Computed values

Crystal & Functional & Remark & Result & measured \\
\hline
Al(111) on NaF(001) (rock salt structure) & r2SCAN+rVV10 with HSE06 band edges & - & electron barrier 2.58 eV & - \\
cubic Ta(110)/monoclinic Ta$_{2}$O$_{5}$(100) Schottky contact & r2SCAN+rVV10 with HSE06 band edges & this method failed a lab check: a barrier's change between two metals on one substrate & electron barrier 0.516 eV; hole barrier 4.17 eV & Ta on Ta2O5: Schottky barrier for electrons = 1.1 eV (film, 298 K, gas-anodized oxide, Schottky emission) \\
Pd(111) on SiO$_{2}$(0001) (quartz structure) & r2SCAN+rVV10 with HSE06 band edges & - & electron barrier 2.97 eV & Pd on SiO2 (amorphous): Schottky barrier for electrons = 4.2 eV (film) \\
tetragonal W$_{5}$Si$_{3}$(110)/trigonal HfSe$_{2}$(0001) Schottky contact & r2SCAN+rVV10 with HSE06 band edges & this method failed a lab check: a barrier's change between two metals on one substrate & electron barrier 0.174 eV; hole barrier 0.825 eV & - \\